Calculated properties

Crystal  Space group  Method  Remark  Result  expt.
Li$_4$Pb$_3$O$_8$  R-3m  r2SCAN shifted to the HSE06 gap  -  n$_{⊥c}$ (λ = 589 nm) 2.15; refractive index along the c axis at 589 nm 2.03  -
Sr$_2$Cu$_2$In$_3$  C2/m  r2SCAN  -  V$_{zz}$ at the Sr nucleus -4.70 ×10²¹ V/m²; (V$_{xx}$ − V$_{yy}$)/V$_{zz}$ at the Sr site 0.90; unsigned quadrupole coupling constant (QCC) of Sr 34.7 MHz; highest NQR transition frequency for Sr 5.38 MHz; V$_{zz}$ at the Cu nucleus 2.20 ×10²¹ V/m²; (V$_{xx}$ − V$_{yy}$)/V$_{zz}$ at the Cu site 0.39  -
BiIn2IrO8  Cmmm  r2SCAN  -  electron effective mass along [100] 3.2 m₀; electron m* (∥ b) 4.5 m₀; electron effective mass m$_e$* along the c direction 9.8 m₀  -
Pd$_4$Al$_3$Ge  R3  r2SCAN  -  V$_{zz}$ at the Al nucleus -1.64 ×10²¹ V/m²; (V$_{xx}$ − V$_{yy}$)/V$_{zz}$ at the Al site 0.31; unsigned quadrupole coupling constant (QCC) of Al 5.82 MHz; highest NQR transition frequency for Al 1.72 MHz; V$_{zz}$ at the Ge nucleus -5.43 ×10²¹ V/m²; (V$_{xx}$ − V$_{yy}$)/V$_{zz}$ at the Ge site 0.00  -
Pd$_2$RhO$_6$  P4$_2$/mnm  r2SCAN  -  V$_{zz}$ at the Rh nucleus -9.32 ×10²¹ V/m²; (V$_{xx}$ − V$_{yy}$)/V$_{zz}$ at the Rh site 0.18  -
TaNbInC  P-6m2  r2SCAN  -  theoretical band-gap energy 0.0 eV  -
ScSbO$_4$  Cmmm  r2SCAN shifted to the HSE06 gap  -  refractive index along the a axis at 589 nm 2.00; refractive index along the b axis at 589 nm 1.91; refractive index along the c axis at 589 nm 2.05  -
La$_2$Pt$_4$AgSb$_3$  P-4m2  r2SCAN  -  unscreened Drude plasma energy 3.59 eV; lowest of the three principal unscreened plasma energies 2.21 eV; first (lowest) plasmon energy 12.24 eV; opaque-surface solar absorptance α$_{sol}$ 49 %; VLT (10 nm film) 29 %; spectral extent of optical hyperbolicity 0.00 eV  -
strontium oxyorthosilicate  P4/ncc  r2SCAN  -  hydrostatic pressure coefficient of the energy gap 81.5 meV/GPa; theoretical band-gap deformation potential dE_g/d ln V -4.80 eV; theoretical dE_g^dir/d ln V -4.85 eV; bulk modulus under hydrostatic loading 58.9 GPa  -
rock-salt cerium monosulfide  -  r2SCAN  -  total magnetic moment per atom 0.0 μB per atom  -
Mn$_2$TaGa  Fm-3m  r2SCAN  -  net magnetization 1.01 T; spin polarization of the density of states at the Fermi level -6 %  -
TaCoNiZn  F-43m  r2SCAN  -  unscreened Drude plasma energy 3.22 eV; first (lowest) plasmon energy 16.29 eV; opaque-surface solar absorptance α$_{sol}$ 48 %; VLT (10 nm film) 22 %; interband ε$_2$ averaged over 800–2500 nm 18  -
DyErAg$_2$O$_4$  P-3m1  r2SCAN  4f levels left out  energy above the convex hull 2 meV/atom; density 7.80 g/cm^3  -
arsenious oxide  P2$_1$  HSE06  -  theoretical band-gap energy 4.3 eV  As2O3 (phase not stated): band gap = 4.0 eV
Y8Te3Se3S  R-3m  r2SCAN+rVV10  -  ε$_2$ at 0.5 eV excluding the intraband (Drude) term 82; ε$_2$ at 0.75 eV excluding the intraband (Drude) term 38; ε$_2$ at 1 eV excluding the intraband (Drude) term 24; ε$_2$ at 1.25 eV excluding the intraband (Drude) term 19; ε$_2$ at 1.5 eV excluding the intraband (Drude) term 15; ε$_2$ at 2 eV excluding the intraband (Drude) term 11  -
K$_2$HgCl$_4$·H$_2$O  Pbam  r2SCAN  -  distance between the nearest oxygen and hydrogen atoms 0.97 Å; distance between the nearest hydrogen and chlorine atoms 2.27 Å; distance between the nearest mercury and chlorine atoms 2.42 Å; distance between the nearest potassium and oxygen atoms 2.83 Å; distance between the nearest potassium and chlorine atoms 3.13 Å  -
Cu$_8$Ga$_3$  C2/m  r2SCAN  -  distance between the nearest copper and gallium atoms 2.55 Å  -
NiSnTeO$_6$  P-31c  r2SCAN+U  -  effective mass of conduction electrons within the a–b plane 0.28 m₀; electron effective mass m$_e$* along the c direction 0.26 m₀  -
Nb$_{11}$W  Immm  r2SCAN  -  Nb-4d N(E$_F$) per eV per Nb atom 1.09; W-5d N(E$_F$) per eV per W atom 0.75  -
Ir$_8$In  I4/mmm  r2SCAN  -  Bader volume averaged over Ir sites 15.1 Å^3; Bader volume averaged over In sites 12.3 Å^3  -
Sr2Pd4AsP3  P-4m2  r2SCAN  -  ε$_2$ at 3 eV excluding the intraband (Drude) term 3.6; ε$_2$ at 5 eV excluding the intraband (Drude) term 6.2  -
C17H14FIO2S  P-1  r2SCAN+rVV10  -  m*$_{DOS}$ (electrons) 9.7 m₀; effective density of states at the conduction band edge at 300 K 7.6e+20 cm^-3; CB1–CB2 separation 0.01 eV; hole effective mass 8.8 m₀; DOS effective mass m*$_{DOS}$ (holes) 8.3 m₀; hole effective density of states (Nv) at 300 K 6e+20 cm^-3  -
Fr$_2$KGdF$_6$  P-1  r2SCAN  -  m*$_{DOS}$ (electrons) 0.56 m₀; effective density of states at the conduction band edge at 300 K 1.1e+19 cm^-3; spacing of the two lowest conduction bands in the spin channel of the CBM 0.07 eV; exchange splitting between the conduction band minima of the two spin channels 0.06 eV; hole effective mass 19 m₀; DOS effective mass m*$_{DOS}$ (holes) 22 m₀  -
Sc$_4$PdAg$_3$  P4/mmm  r2SCAN  -  shear elastic modulus 34.2 GPa; Young's modulus of elasticity 91.7 GPa; Poisson's ratio 0.34; density 6.53 g/cm^3; bulk modulus under hydrostatic loading 95.6 GPa; universal anisotropic index 0.40  -